We ran r²SCAN on rhombohedral Y6MoO12 (No. 148) and found that its static permittivity is 27.6.
When rhombohedral Cu6TeSe6 (No. 166) is calculated with r²SCAN, the theoretical band gap is 0.00 eV.